First-principles data

Q: What does HSE06 on r2SCAN geometries give for an O atom (bonded to 2 Ga and 1 Zn; to 2 Ga and 2 Zn without the defect; 3.48 Å from the defect) at an O vacancy holding one H (charge -1; as H on metal; the missing O was bonded to 2 Ga and 1 Zn; nearest metals Ga at 1.8 Å, Ga at 1.8 Å, Zn at 2.4 Å, Zn at 3.0 Å and Zn at 3.3 Å) in a-GaZnO (Ga:Zn = 1:1) (remark: such values missed their lab check; a learned potential made the glass; metals trap two of the electrons)?
A: The C_Q (e²qQ/h) of ¹⁷O is 5.34 MHz.

Task: estimate the LAK on r2SCAN geometries result for an O atom (bonded to 2 In and 1 Ga; 2.99 Å from the defect) at an O vacancy (charge 0; the missing O was bonded to 2 In and 1 Ga; nearest metals In at 1.7 Å, In at 1.9 Å, Ga at 2.6 Å, Ga at 3.1 Å and Ga at 3.4 Å) in amorphous InGaZnO_x (In/Ga/Zn molar ratio 3/2/1) (remark: such values missed their lab check; a learned potential made the glass).
Answer: C_Q (e²qQ/h) of ¹⁷O 4.42 MHz

Q: What does HSE06 on r2SCAN geometries give for an O atom (bonded to 4 In; 3.16 Å from the defect) at an O vacancy holding one H (charge +1; as H on metal; the missing O was bonded to 4 In; nearest metals In at 1.9 Å, In at 2.4 Å, In at 2.4 Å, In at 2.8 Å and Zn at 3.5 Å) in a-InZnO (In:Zn = 2:1) (remark: such values missed their lab check; a learned potential made the glass)?
A: The C_Q (e²qQ/h) of ¹⁷O is -2.61 MHz.

Task: estimate the DFT (r2SCAN) result for an O atom (bonded to 3 Ga at 1.83 to 1.94 Å) in a-GaZnO (Ga:Zn = 5:1) (no defects, quench #4) (remark: such values missed their lab check; a learned potential made the glass; the sign means little, as η is near 1).
Answer: C_Q (e²qQ/h) of ¹⁷O -4.80 MHz and electric field gradient asymmetry parameter 0.97